Calculated properties

cubic ruthenium monoaluminide (Pm-3m), hafnium on a ruthenium site at an antiphase domain boundary lying on (112), displacement vector 1/2[11-1], after lateral displacement from the ideal structure
functional: r2SCAN meta-GGA
Bader charge on Hf at the site closest to the fault plane: 1.34 e
nearest-neighbor distance of Hf on the site nearest the fault plane: 2.558 Å
Bader charge of Hf far from the fault: 1.29 e
shortest bond length of Hf in the bulk-like region away from the fault: 2.753 Å
relaxation volume far from the fault: 9.8 Å^3

non-crystalline Ga-Zn oxide of metal composition Ga:Zn = 1:2, Ga atom (bonded to 4 O; 3.00 Å from the defect) at interstitial H (charge -1; as a hydroxyl; nearest metals Zn at 2.4 Å, Ga at 2.5 Å, Zn at 2.5 Å, Zn at 2.5 Å and Ga at 3.0 Å)
functional: LAK on r2SCAN geometries
remark: such values missed their lab check; a learned potential made the glass; metals trap two of the electrons, and in HSE06 such forms are almost never as stable as charge +1; the sign means little, as η is near 1
NQCC C_Q for Ga-71: 10.2 MHz

amorphous In-Ga-Zn oxide (In:Ga:Zn = 1:1:4), In atom (with a share of the trapped electrons; neighbours O at 2.14, 2.15, 2.30 and 2.46 Å; nearest metal In at 2.79 Å; 4.9 Å from the defect) at interstitial H (charge -1; as a hydroxyl; nearest metals In at 2.5 Å, Zn at 2.7 Å, Zn at 2.7 Å, Zn at 2.7 Å and Zn at 2.7 Å)
functional: r2SCAN ΔSCF
remark: not checked against measurements; a learned potential made the glass; metals trap two of the electrons, and in HSE06 such forms are almost never as stable as charge +1; includes a lasting rearrangement of the glass; without the cell's charged background, about 0.2 eV higher per unit of positive charge
In 3d core-level shift (CLS) from the mean In binding energy in the pristine film: -0.14 eV

acetylacetonate (acac) adlayer on Ir(211), 1.82 nm² cell, acac: acetylacetonate
functional: rev-vdW-DF2
WF at 2.2 per nm²: 3.94 eV
average Bader charge per adsorbate at a coverage of 2.2 nm⁻²: -0.58 e
WF at 2.7 per nm²: 3.81 eV
average Bader charge per adsorbate at a coverage of 2.7 nm⁻²: -0.53 e
WF at 4.4 per nm²: 3.78 eV
average Bader charge per adsorbate at a coverage of 4.4 nm⁻²: -0.45 e

an isolated pair of neutral K and Ag atoms, lowest electronic state found, positive if the Ag end is positive
functional: scalar-relativistic r2SCAN
dipole moment at a separation of 0.6 Å: -3.87 D
dipole moment at a separation of 0.7 Å: 0.20 D
dipole moment at a separation of 0.8 Å: 0.09 D
dipole moment at a separation of 0.9 Å: -1.10 D
dipole moment at a separation of 1 Å: -2.33 D
dipole moment at a separation of 1.1 Å: -3.44 D

hydrogen-passivated silicon (111) surface outside the reaction site, reaction SiH2Cl2(g) → SiHCl2* + H* (dissociative adsorption) at two neighbouring top atoms (bare Si and bare Si), 1.15 nm² supercell
functional: transition-state theory on r2SCAN+rVV10
remark: this method missed its lab check on barriers
log10 of the rate constant in s⁻¹ from the adsorbed state at 800 °C: 11.9

non-crystalline InGaZnO4, O atom (bonded to 2 In and 2 Ga; 3.99 Å from the defect) at an O vacancy holding two H (charge +2; as one H on metal and a hydroxyl; the missing O was bonded to 2 In and 1 Zn; nearest metals In at 2.0 Å, In at 2.3 Å, Zn at 2.7 Å, Ga at 3.4 Å and Ga at 3.6 Å)
functional: HSE06 on r2SCAN geometries
remark: such values missed their lab check; a learned potential made the glass; the structure isn't a minimum in HSE06
¹⁷O quadrupolar coupling constant C_Q: -1.77 MHz

fcc copper
functional: r2SCAN (VASP)
remark: not checked against measurements
areal ballistic conductance for transport normal to the (001) plane: 1.11 ×10¹⁵ S/m²
areal ballistic conductance for transport normal to the (110) plane: 1.17 ×10¹⁵ S/m²
areal ballistic conductance for transport normal to the (111) plane: 1.12 ×10¹⁵ S/m²
orientation-averaged ballistic conductance per unit area: 1.14 ×10¹⁵ S/m²